DFT results

## MnFe<sub>2</sub>Si (P4/mmm)
WC results
density of states within about 0.4 eV of the Fermi energy: 0.899 states/eV per atom
degree of spin polarisation around E<sub>F</sub>: -24.70 %
largest atomic spin magnetic moment: 2.073 μ_B
magnetocrystalline anisotropy energy (MAE, easy axis positive): -0.088 meV/atom
K<sub>u</sub>: -1.278 MJ/m³
m<sub>L</sub> (most magnetic element): 0.024 μ_B

## Cu<sub>3</sub>Ru<sub>3</sub>Ir<sub>2</sub> (P-3m1), 2:2 superlattice
PBEsol results
formation energy: 0.11 eV per atom

## hcp Sn
GW (G0W0@PBEsol) results
density of states within about 0.4 eV of the Fermi energy: 0.520 states/eV per atom

## CdZn<sub>2</sub>BiSb (P-3m1), 2:2 superlattice
LDA results
remark: doubtful: it includes the strain energy of another functional's geometry
formation energy: 0.22 eV per atom

## PdPtNi6 (P-3m1), 2 + 2 superlattice
r2SCAN results
calculated density: 11.41 g/cm3
mean NN distance: 2.510 Å
unit cell dimension a: 5.128 Å
cell parameter along the c axis: 8.355 Å
mean separation ⟨d⟩ between platinum and its 12 closest neighbors: 2.571 Å
mean separation ⟨d⟩ between palladium and its 12 closest neighbors: 2.578 Å

## Ir<sub>3</sub>SiGe (P2/m), 1:1 superlattice
PBEsol results
density of states within about 0.4 eV of the Fermi energy: 0.240 states/eV per atom

## ordered Nb<sub>3</sub>Te<sub>0.5</sub>S<sub>0.5</sub> (Pm-3), 1:1 superlattice
r2SCAN results
cell volume per atom: 17.3 Å³/atom

## TaSe2, sheet, two layers, parallel, Se over Ta
LDA results
density of states within about 0.2 eV of the Fermi energy: 0.590 states/eV per atom

## ZrSeHI, 2D sheet, bilayer, 0° twist, Se atop H
HSEsol results
remark: doubtful
ionisation energy: 3.29 eV

## TaPdPtNi (P4/nmm), 1:1 superlattice
PBEsol results
formation energy: -0.56 eV per atom

## Ca<sub>2</sub>AgO<sub>3</sub> (C2/m)
OFR2 results
calculated bandgap: 0.00 eV

## Cu2InAlS2TeSe (P1), 1 + 1 superlattice
PBEsol results
average electron effective mass: 0.10 m_e

## Te<sub>2</sub>As<sub>2</sub>S, 2D sheet
HSE06+D3 results
unit cell dimension a: 3.867 Å
mean NN distance: 2.735 Å
thickness t measured between outermost atomic centres: 6.343 Å

## Y<sub>3</sub>CdN (P4/mmm)
r2SCAN-L results
remark: doubtful: it includes the strain energy of another functional's geometry
formation energy: -0.79 eV per atom

## VIrNiSi<sub>3</sub> (R3m)
RPA@r2SCAN results
formation energy: -0.39 eV per atom

## Al<sub>3</sub>Ga<sub>3</sub>N<sub>3</sub>P<sub>2</sub>As (P1), 2:2 superlattice
SevenNet-0 (machine-learned potential) results
Debye temperature from elastic constants: 368.5 K

## FeCl<sub>2</sub>, 2D sheet
LDA results
vacuum work function: 5.68 eV

## RbBaP (F-43m)
PBEsol results
remark: doubtful
hole conductivity effective mass (directional harmonic mean): 1.127 m_e

## TiMn2B (Cmcm)
MACE-MPA-0 (machine-learned potential) results
bulk modulus: 196 GPa

## PdRhAl<sub>4</sub> (P4/nmm), 2:2 superlattice
PBEsol results
cell volume per atom: 16.8 Å³/atom

## huebnerite manganese tungstate
PBEsol+U results
remark: not the ground state
net magnetization: 0.83 Bohr magnetons per atom

## CoInSn (P4/mbm), 1:1 superlattice
PBEsol results
calculated density: 9.053 g/cm3
mean NN distance: 2.658 Å
unit cell dimension a: 6.277 Å
cell parameter along the c axis: 5.446 Å
mean separation ⟨d⟩ between tin and its 15 closest neighbors: 3.139 Å
mean separation ⟨d⟩ between indium and its 15 closest neighbors: 3.145 Å

## Ta<sub>2</sub>NiIrP<sub>2</sub> (Pmn2<sub>1</sub>), 2:2 superlattice
MACE-MPA-0 (machine-learned potential) results
polycrystalline shear modulus in the Voigt-Reuss-Hill approximation: 68.77 GPa
Hill Young's modulus E<sub>H</sub>: 190.0 GPa
maximum zone-centre vibrational frequency of the computational cell: 396.1 cm^-1
ν<sub>VRH</sub>: 0.381
v<sub>L</sub> (polycrystal): 5.133 km s⁻¹
transverse acoustic velocity v<sub>T</sub> in polycrystalline form: 2.250 km s⁻¹

## LiAu2 (Fd-3m)
HSE06 results
density of states within about 0.4 eV of the Fermi energy: 0.219 states/eV per atom